Simulation summary

At the DFT (r2SCAN) level, KCu3O4 [P4/mmm, tetragonal] shows an average volume per atom of 14.4 Å3/atom.
According to DFT (r2SCAN), the (11-20) face of Na3PO3S [R3c, rhombohedral] has an ionization potential (IP) of 4.58 eV.
At the DD-RSH-CAM with spin-orbit coupling level, Cu3Sc2AlO6 [P63/mcm] shows a theoretical Eg of 4.52 eV.
At the DFT (r2SCAN) level, Ti16Os16Ir16Ga15Ge [Fmm2, orthorhombic] shows a ρ_calc of 14.67 g/cm3, an energy relative to the most stable decomposition products of 23 meV/atom, a cohesive energy per atom of 6.40 eV/atom and a DOS(EF) of 0.24 per eV per atom.